DFT results

We ran r2SCAN+rVV10 on NaLiAg2S2 (P-4m2) and found that its net magnetic moment is 0.0 μB/atom.
We ran r²SCAN on Co5Fe3Ti4 (P-6m2, no. 187) and found that its net magnetic moment is 0.8 μB/atom.
When MnNiP (P-62m) is calculated with r2SCAN+rVV10, the calculated band gap is 0.0 eV.
We ran HSE on Sr2Na2NF3 (R-3m, no. 166) and found that its calculated least direct gap is 2.29 eV.
We ran r2SCAN+rVV10 on CrK2Br4 (C2/m, no. 12) and found that its calculated band gap is 1.6 eV.
When ThNiP (P63/mmc) is calculated with r²SCAN, the density is 9.72 g/cm³, the energy above competing phases is -47 meV/atom, the cohesive energy is 5.96 eV/atom and the states at Fermi level is 0.49 per eV per atom.
When Ba2Fe5O11B (P3, no. 143) is calculated with r²SCAN, the density is 4.96 g/cm³, the energy above competing phases is 12 meV/atom and the cohesive energy is 5.57 eV/atom.
We ran GGA-PBE on BaCuBi (P63/mmc) and found that its net magnetic moment is 0.0 μB/atom.